Task: estimate the DD-RSH-CAM result for CaSeTe3Zn3 in R3m (at 6 GPa).
Answer: theoretical band gap 3.1 eV

Task: estimate the HSE06 result for GaPd2Pt in P4/mmm.
Answer: compression modulus 193 GPa

Task: estimate the r2SCAN+SOC result for Al2GaN4Y in Pm.
Answer: electron effective mass 0.27 m_e

Task: estimate the MACE-MPA-0 (machine-learned potential) result for Zn4SiGeO8 in F-43m.
Answer: G_H 61.28 GPa, polycrystalline Young's modulus (Hill) 164.0 GPa, frequency of the highest optical mode at Γ in the computed cell 744.5 1/cm, ΔH_mix relative to Zn2GeO4 (Fd-3m) and Zn2SiO4 (Fd-3m) 1.464 meV per atom, Poisson's ratio from the Hill-averaged bulk and shear moduli 0.338 and v_L (polycrystal) 6.728 km/s

Task: estimate the PBEsol result for zinc-blende BeS in F-43m (-1.5% biaxial strain in the (001) plane).
Answer: strain-induced change in total energy 3.821 meV per atom and average in-plane stress (tensile positive) -2.735 GPa

Q: What does PET-MAD-S 1.6 (machine-learned potential) give for F5GaKRb in Pmmm (remark: without LO-TO splitting)?
A: The highest-frequency Γ mode without LO–TO splitting is 524 1/cm.

Q: What does r2SCAN give for BaLaPd2Sb2 in P-3m1?
A: The electrical resistivity at 300 K is 26 μΩ-cm.

Task: estimate the HSE06 result for AuSb in Cmcm.
Answer: mean density of states in a window of roughly ±0.2 eV centred on E_F 0.295 states/eV per atom and average band velocity magnitude at E_F 9.996 10⁵ m/s

Q: What does MACE-MPA-0 (machine-learned potential) give for AgNb5 in Cmmm?
A: The cell volume per atom is 18 Å³ per atom.

Task: estimate the PBEsol result for IrMnNiV in Pmmm (-1% uniaxial strain along [100]) (remark: doubtful).
Answer: min. optical phonon freq. at Γ (imag. as negative) 152.1 1/cm

Q: What does MS2 give for Ag2TiSe3 in Imm2?
A: The enthalpy of formation is -0.5 eV/atom.

Task: estimate the PET-OMAD-S (machine-learned potential) result for CdMgSSe in P3m1 (-1.5% biaxial strain in the (0001) plane).
Answer: κ_l,avg (300 K) 7.123 W/(m·K), κ_L perpendicular to c at 300 K 7.607 W/(m·K), lattice thermal conductivity κ_L along c at 300 K 6.156 W/(m·K) and average κ_L at 300 K (isotopically pure) 7.317 W/(m·K)

Q: What does r2SCAN give for Co6Ge2Si in P-62m?
A: The mean density of states in a window of roughly ±0.2 eV centred on E_F is 0.816 states/eV per atom, the spin polarisation of the electronic states near the Fermi level is -69.02 % and the maximum local spin moment is 1.359 Bohr magnetons.

Q: What does optPBE-vdW give for CdMgSe5Zn3 in Imm2?
A: The theoretical band gap is 1.1 eV.

Q: What does PBE0 give for CuSi2P3 in Imm2?
A: The theoretical minimum direct energy gap is 1.010 eV.

Q: What does PBEsol give for Al2As2InP in I-4m2 (-2% uniaxial strain along [110])?
A: The cell volume per atom is 23 Å³ per atom.

Task: estimate the PBEsol+DMFT result for MnPtRhZn in F-43m.
Answer: largest long-lived d-shell local moment in the paramagnetic state 3.891 Bohr magnetons and largest unscreened (instantaneous) d-shell local moment 4.001 Bohr magnetons

Task: estimate the r2SCAN result for AgBaCuS3SeSn in P1.
Answer: electron effective mass 0.33 m_e

Task: estimate the r2SCAN result for CuLuO2 in R-3m.
Answer: cell volume per atom 14 Å³ per atom

Task: estimate the PET-MAD-S 1.6 (machine-learned potential) result for InPd7 in I4/mmm (+1% uniaxial strain along [100]).
Answer: strain-induced change in total energy 0.412 meV per atom and uniaxial tensile stress (negative in compression) 0.821 GPa

Q: What does PBEsol give for SnPtGe in F-43m?
A: The electrical resistivity at 300 K is 19 μΩ-cm.

Task: estimate the PBEsol result for MgZr3 in I4/mmm (remark: doubtful).
Answer: average band velocity magnitude at E_F 2.672 10⁵ m/s

Q: What does G0W0+BSE give for MgO in P3m1 (on the lattice of ZnO)?
A: The lowest direct exciton binding energy is 0.698 eV, the excitation energy of the lowest-lying bright excitonic state is 6.097 eV and the 589 nm refractive index with excitonic contributions included is 1.653.
Measurements on unstrained MgO (Fm-3m) find an exciton binding energy of 89 meV. Measurements on unstrained MgO (periclase, Fm-3m) find a refractive index of 1.735 (at 589 nm).

Q: What does HSE06 give for Ca2Ga3Mg in R-3m?
A: The min. optical phonon freq. at Γ (imag. as negative) is 80.34 1/cm.